Simulation summary

| Crystal | Space group | Theory | Magnetization M [μ_B/atom] |
|---|---|---|---|
| Ti2BC | P-3m1 | r2SCAN meta-GGA | 0.00 |